Calculated properties

With r2SCAN+rVV10, we obtain for lead chlorofluoride (space group P31m) a static dielectric constant of 41.1.
With r2SCAN meta-GGA, we obtain for Zn2MgP2 (space group P-3m1) a static dielectric constant of 25.5.
Calculations on CuNa3OTe (space group I4mm) with r2SCAN meta-GGA yield a static dielectric constant of 7.1.
With r2SCAN+rVV10, we obtain for Sn2Hg3Cs2S8 (space group P-1) a static dielectric constant of 11.1.